Calculated properties

CaMgW4O10 in Amm2 / HSE06 hybrid DFT / density of states within about 0.4 eV of the Fermi level: 0.240 states/eV per atom
Fe2Co2Pd4As3P in Fmm2, orthorhombic, +3.6% [010]/[001] shear strain / HSEsol / density of states within about 0.4 eV of the Fermi level: 0.381 states/eV per atom / energy relative to the unstrained cell: 2.197 meV/atom / shear stress: 1.502 GPa
V4Ru8Ga3Si in Pmmm, orthorhombic, uniaxial [010] strain of -2% / r2SCAN meta-GGA / density of states within about 0.4 eV of the Fermi level: 0.498 states/eV per atom / energy relative to the unstrained cell: 5.723 meV/atom / uniaxial stress, positive in tension: -6.917 GPa
Ir4SiGe in Pmn2_1, orthorhombic / DFT (PBEsol) / density of states within about 0.4 eV of the Fermi level: 0.514 states/eV per atom / shear modulus (Hill average): 108.8 GPa / Young's modulus (Hill average): 290.5 GPa / Poisson's ratio (Hill average): 0.335 / longitudinal speed of sound in a polycrystal: 5.003 km/s / transverse speed of sound in a polycrystal: 2.491 km/s